Computed values

crystal & space group & functional & longitudinal sound speed of a polycrystal [km/s] & shear sound speed of a polycrystal [km/s] & Debye temperature from the elastic constants [K] \\
\hline
potassium silver oxide KAgO$_2$ & Cmcm, No. 63 & r²SCAN+rVV10, from the elastic constants & 3.83 & 2.00 & 203 \\
zirconium aluminum carbide Zr$_3$Al$_3$C$_5$ & P$\bar{6}$m2, No. 187 & PBEsol, from the elastic constants & 8.88 & 5.46 & 782 \\
sodium silver indium telluride NaAgIn$_2$Te$_4$ & I$\bar{4}$, No. 82 & r²SCAN+rVV10, from the elastic constants & 2.94 & 1.24 & 126 \\
α-NaAlO2 & R-3m & r²SCAN, from the elastic constants & 8.99 & 5.44 & 842 \\
CoFeS4 & P21/c & r²SCAN, from the elastic constants & 7.27 & 4.45 & 611 \\
BaSiO$_3$ & Pbcm, No. 57 & r²SCAN+rVV10, from the elastic constants & 5.21 & 3.00 & 405 \\
Li4CrN3 & C2/m & r²SCAN, from the elastic constants & 7.45 & 4.19 & 639 \\
NaMoF4 & C2/c & r²SCAN, from the elastic constants & 4.24 & 2.41 & 332 \\
neptunium oxide NpO$_2$ & Fm$\bar{3}$m, No. 225 & r²SCAN, from the elastic constants & 5.23 & 2.50 & 341 \\
LiOH·2H$_2$O & P1, No. 1 & r²SCAN+rVV10, from the elastic constants & 6.13 & 3.25 & 556 \\
strontium rhodium arsenide SrRh$_2$As$_2$ & P3$_2$21, No. 154 & r²SCAN, from the elastic constants & 4.64 & 2.32 & 281 \\
thallium cobalt manganese oxide TlCoMn$_3$O$_8$ & R$\bar{3}$m, No. 166 & r²SCAN+rVV10, from the elastic constants & 4.63 & 2.57 & 265 \\
Gd-Ga-Al compound GdGaAl & P$\bar{6}$m2, No. 187 & r²SCAN, from the elastic constants & 4.72 & 2.88 & 334 \\
La-Hg-Ga compound LaHgGa & P6$_3$/mmc, No. 194 & PBEsol, from the elastic constants & 3.51 & 1.97 & 222 \\
BaThS6 & Pm-3 & r²SCAN, from the elastic constants & 4.86 & 2.91 & 340 \\
BaBeSi$_2$Te$_6$ & P1, No. 1 & r²SCAN+rVV10, from the elastic constants & 2.99 & 1.64 & 169 \\
iron aluminum chromium oxide FeAl$_2$CrO$_6$ & R3, No. 146 & r²SCAN+U, from the elastic constants & 9.37 & 5.27 & 832 \\
BaV$_3$S$_6$I$_2$ & P321, No. 150 & r²SCAN, from the elastic constants & 2.98 & 1.66 & 92 \\
Ti-Cu compound TiCu$_3$ & Pmmn, No. 59 & r²SCAN, from the elastic constants & 5.48 & 2.72 & 386 \\
U$_3$CS$_2$ & P$\bar{3}$m1, No. 164 & r²SCAN, from the elastic constants & 4.14 & 2.34 & 283 \\
La-Pt-Au compound LaPtAu & C2/m, No. 12 & PBE, from the elastic constants & 3.11 & 1.27 & 150 \\
ScZrN2 & P4/mmm & PBEsol, from the elastic constants & 9.03 & 5.50 & 802 \\
thallium tantalum selenide Tl$_3$TaSe$_4$ & I$\bar{4}$3m, No. 217 & PBEsol, from the elastic constants & 2.08 & 0.93 & 92 \\
Ti4RuSi3 & I4/mcm & r²SCAN, from the elastic constants & 8.10 & 4.93 & 660 \\
uranium iridium silicide UIr$_2$Si$_2$ & I4/mmm, No. 139 & r²SCAN, from the elastic constants & 5.03 & 2.96 & 382 \\
NiAs-type TiSe & P6$_3$/mmc, No. 194 & PBE, from the elastic constants & 5.80 & 3.37 & 416 \\